* Th6TcIn2 (P-62m): r2SCAN CIELAB lightness L* 85, CIELAB a* 1, CIELAB yellow-blue coordinate b* 3, metric chroma C*ab 3
* YPt7P2 (I4/mmm): r2SCAN bare intraband plasma frequency ħω_p 4.19 eV, lowest plasmon frequency 16.96 eV, solar absorptance αs (opaque) 45 %, luminous transmittance T_lum for a 10 nm thin film 21 %, width of the hyperbolic region 0.00 eV, average interband ε₂ between 800 and 2500 nm 24
* Y2NbCo2 (Immm): r2SCAN bulk modulus 92 GPa
* La3Ni2Cu2Si4 (Immm): r2SCAN copper 3d occupation number per atom 9.7, centroid of the occupied Cu 3d PDOS (EF = 0) -3.41 eV, silicon 3p occupation number per atom 3.1, centroid of the occupied Si 3p PDOS (EF = 0) -2.77 eV
* C34H42Cl2N2 (P-1): r²SCAN+rVV10 carbon 2p occupation number per atom 2.9, occupied C 2p band centre relative to the VBM -4.71 eV, hydrogen 1s occupation number per atom 0.7, occupied H 1s band centre relative to the VBM -5.22 eV, nitrogen 2p occupation number per atom 3.8, occupied N 2p band centre relative to the VBM -3.76 eV
* ζ-V4C3: r2SCAN width of the hyperbolic region 0.00 eV, average interband ε₂ between 800 and 2500 nm 48
* Ca3Au2Ge (Cmmm): r2SCAN interband contribution to ε2 at 3 eV 5.8, interband contribution to ε2 at 5 eV 5.0
* Hf2Mo3Si (P63/mmc): r2SCAN average interband ε₂ between 800 and 2500 nm 46
* monoclinic RhBi2: r2SCAN Rh-4d N(EF) per eV per Rh atom 0.17, Bi-6s N(EF) per eV per Bi atom 0.019, Bi-6p N(EF) per eV per Bi atom 0.15
* CoMnCr4S8 (F-43m): r2SCAN mean atomic spin moment of cobalt including its induced spin density 2.71 μ_B, mean atomic spin moment of manganese including its induced spin density 4.71 μ_B, mean atomic spin moment of chromium including its induced spin density 3 μ_B
* RbNaLiP (R3m): r²SCAN+rVV10 computed min. direct gap 0.36 eV
* MgIn6Sn (P4/mmm): r2SCAN CIELAB lightness L* 96, CIELAB a* 0.00, CIELAB yellow-blue coordinate b* 0.00, metric chroma C*ab 0.00